Formula & System & Method & Remark & Result \\
\hline
α-cristobalite SiO$_2$(101) at a single-silanol coverage of 4.9 groups/nm² & etch step (*O)SiCl3 + HCl(g) → *OH + SiCl4(g) (HCl breaking the last Si-O back bond; once the site has reacted with 2 HCl), 1.63 nm² cell & HSE06-D3(BJ)//r²SCAN+rVV10 with a ωB97M-V cluster correction & r2SCAN+rVV10 missed its lab check on barriers & activation barrier (from the adsorbed state) 1.99 eV; transition-state energy (relative to the separated reactants) 1.50 eV; reverse barrier (from the adsorbed products) 1.36 eV \\
β-Si$_3$N$_4$(0001) with mixed NH$_2$ (6.0 per nm²) and NH (6.0 per nm²) termination & reaction N-H* + Cu(hfac)2 → N-Cu(hfac)* + Hhfac (first ligand exchange), 1.50 nm² cell & RPBE//r²SCAN+rVV10 & r2SCAN+rVV10 missed its lab check on barriers & activation barrier (from the adsorbed state) 1.39 eV; transition-state energy (relative to the separated reactants) 1.73 eV; reverse barrier (from the adsorbed products) 0.49 eV \\
clean Ge(001)-2×1 & reaction H2Se(g) → SeH* + H* (dissociative adsorption) at the two atoms of one dimer (bare Ge and bare Ge), 2.56 nm² cell & RPBE//r²SCAN+rVV10 & r2SCAN+rVV10 missed its lab check on barriers & activation barrier (from the adsorbed state) 0.23 eV; transition-state energy (relative to the separated reactants) -0.08 eV; reverse barrier 1.12 eV \\
bare monoclinic HfO2(-111) & reaction MgCp2 → Mg(C5H5)* + C5H5* (dissociative adsorption), 1.31 nm² cell & rev-vdW-DF2//r²SCAN+rVV10 & r2SCAN+rVV10 missed its lab check on barriers; a lower path may exist & activation barrier (from the adsorbed state) 0.32 eV; transition-state energy (relative to the separated reactants) -0.58 eV; reverse barrier 1.23 eV; overall barrier (largest rise from any state to a later one) 0.32 eV \\
Si0.5Ge0.5(100), with OH on each dimer's Si and H on its Ge, on alternate sides of the row & etch step (*GeH)(*Si)2Si(OH) + H2O(g) → (*Si)2Si(OH)2 + *GeH2 (H2O breaking the Si-Ge dimer bond), at a site where one Si atom starts bonded to O at 1.66, Si at 2.35, Si at 2.37, Ge at 2.47 Å, 1.22 nm² cell & r²SCAN+rVV10 & this method missed its lab check on barriers; one random arrangement of the alloy & activation barrier (from the adsorbed state) 1.30 eV; transition-state energy (relative to the separated reactants) 0.66 eV; reverse barrier 1.74 eV \\
bare Si(100), with buckled dimers (p(2×2)) & reaction Ti(NMe2)4 → Ti(NMe2)3* + NMe2* (dissociative adsorption), 1.18 nm² cell & HSE06-D3(BJ)//r²SCAN+rVV10 & r2SCAN+rVV10 missed its lab check on barriers; a lower path may exist; crowded by its periodic images & activation barrier (from the adsorbed state) 0.22 eV \\
FSG dielectric (SiOF) with [F] = 7 at.% (Si$_{36}$F$_8$O$_{68}$) & reaction Si-F + H2S → Si-SH + HF of one molecule with one Si-F bond, at the bond with the lowest transition state found & r²SCAN+rVV10 & barely checked against measurements; the glass is a bond-switching model; probably about 0.2 eV too low, to judge by coupled cluster on molecules & activation barrier (from the molecule's lowest state beside the bond) 1.86 eV \\
amorphous InGaZnO4 & reaction In-O + NH3 → In-NH2 + H-O of one molecule with one In-O bond, at one 2.12 Å bond picked for a low transition state, with the attacked In bonded to 6 O, and the leaving O to 1 Zn and 2 In at angles of 116° and 138° to the bond & r²SCAN on r²SCAN+rVV10 geometries & barely checked against measurements; a learned potential made the glass; other bonds change too; probably about 0.2 eV too low, to judge by coupled cluster on molecules; the search is unsure in glasses with a metal; includes the molecule's move from another atom, where it may react more easily & activation barrier (from the molecule's lowest state beside the bond) 0.41 eV \\
clean GaSb(110) surface & etch step CH2F2(g) → CH2F (on 1 Sb) + F (on 1 Ga) (CH2F2 breaking its C-F bond), 1.58 nm² cell & RPBE//r²SCAN+rVV10 & not checked against measurements & activation barrier (from the adsorbed state) 1.06 eV; transition-state energy (relative to the separated reactants) 1.16 eV; reverse barrier 1.44 eV; overall barrier (largest rise from any state to a later one) 1.16 eV \\
a-ZnSnO$_3$ & reaction Zn-O + H2O → Zn-OH + H-O of one molecule with one Zn-O bond, at one 2.06 Å bond picked as typical, with the attacked Zn bonded to 5 O, and the leaving O to 2 Sn and 2 Zn at angles of 104°, 109° and 110° to the bond & r²SCAN on r²SCAN+rVV10 geometries & barely checked against measurements; a learned potential made the glass; other bonds change too; probably about 0.2 eV too low, to judge by coupled cluster on molecules; the search is unsure in glasses with a metal; the highest of 2 saddles; the H passes by way of another atom; a higher saddle may lie on the way & activation barrier (from the molecule's lowest state beside the bond) 0.34 eV \\
hydroxylated α-Al2O3(0001), with 15.3 bridging OH per nm² & reaction O-H* + O-Zn(OH)* → (O)2Zn* + H2O (condensation; following O-H* + ZnMe2 → O-ZnMe* + CH4 and then O-ZnMe* + H2O → O-Zn(OH)* + CH4; the grafted Zn is bonded to one O and two OH of the surface), 1.37 nm² cell & r²SCAN+rVV10 & not checked against measurements & activation barrier 1.08 eV; reverse barrier (from the adsorbed products) 0.13 eV \\
GaN(0001) surface with 3/4 ML NH$_2$ and 1/4 ML NH$_3$ atop the surface Ga atoms & etch step *Ga + *NH2 + HF(g) + NH3(g) → *Ga-F + NH3(g) + NH3(g) (HF turning NH2 into NH3, with NH3 as the proton's relay), 1.05 nm² cell & rev-vdW-DF2//r²SCAN+rVV10 & not checked against measurements; the polar slab has an unscreened field & activation barrier (from an intermediate) 1.37 eV; transition-state energy (relative to the separated reactants) 0.07 eV; reverse barrier (from an intermediate) 0.73 eV \\
amorphous HfF$_4$ & ligand transfer F* + HI → I* + HF, which hands I to a top Hf atom (originally bonded to 6 F), 1.39 nm² cell & HSE06-D3(BJ)//r²SCAN+rVV10 & r2SCAN+rVV10 missed its lab check on barriers; one site of one small amorphous model & activation barrier (from the adsorbed state) 0.60 eV; transition-state energy (relative to the separated reactants) 0.12 eV; reverse barrier (from the adsorbed products) 0.32 eV; overall barrier (largest rise from any state to a later one, desorption included) 0.63 eV \\
a-TiO$_2$ & reaction Ti-O + CH3OH → Ti-OCH3 + H-O of one molecule with one Ti-O bond, at the bond with the lowest transition state found & r²SCAN on r²SCAN+rVV10 geometries & barely checked against measurements; a learned potential made the glass; probably about 0.2 eV too low, to judge by coupled cluster on molecules; the search is unsure in glasses with a metal; the molecule may have easier ways to react; the attacked bond doesn't fully break & activation barrier (from the molecule's lowest state beside the bond) 0.20 eV \\
clean AlN(11-20) & reaction AsH3(g) → AsH2* + H* (dissociative adsorption; AsH2 goes to the Al atom and H to the N atom) at two bonded surface atoms (bare Al and bare N), 1.07 nm² cell & rev-vdW-DF2//r²SCAN+rVV10 & r2SCAN+rVV10 missed its lab check on barriers; a higher saddle may lie on the way & activation barrier (from the adsorbed state) 0.95 eV; transition-state energy (relative to the separated reactants) 0.16 eV; reverse barrier 1.50 eV \\